We ran OFR2 on trigonal Cu$_{2}$AlSi$_{2}$ (P$\bar{3}$m1) and found that its volume is 14.5 A^3/atom.
We ran DFT-r2SCAN on trigonal PdAg$_{2}$ (P$\bar{3}$m1) and found that its volume is 16.3 A^3/atom.
When tetragonal SrZn$_{2}$Al$_{2}$ (P4/mmm) is calculated with DFT (LDA), the electronic DOS in a window of about ±0.2 eV centered on the Fermi energy is 0.310 states/eV per atom.
When GeSi3 (P2/m) (-0.5% biaxial strain in the (010) plane) is calculated with DFT-r2SCAN, the total energy per atom referenced to zero strain is 0.702 meV atom⁻¹ and the direction-averaged in-plane stress σ$_{ip}$ (positive for tension) is -1.090 GPa.
We ran MS2 on delta-AuSn (uniaxial strain ∥ [0001]: -1%) and found that its electronic DOS in a window of about ±0.2 eV centered on the Fermi energy is 0.320 states/eV per atom, its average Fermi velocity is 11.70 10⁵ m/s, its total energy per atom referenced to zero strain is 0.997 meV atom⁻¹ and its uniaxial normal stress (compression negative) is -1.676 GPa.
When tetragonal Ca$_{3}$SnSe$_{4}$ (P4/mmm) (biaxially strained by -0.8% in the (001) plane) is calculated with HSEsol, the theoretical energy gap is 0.52 eV.
When monoclinic Ga$_{3}$AlP$_{3}$As (Cm) is calculated with DFT-r2SCAN, the volume is 20.9 A^3/atom.
We ran PET-OMat-S (machine-learned potential) on ReSn4 (I4/mmm, #139) and found that its Debye temperature Θ$_{D}$ from the average sound velocity is 202.1 K.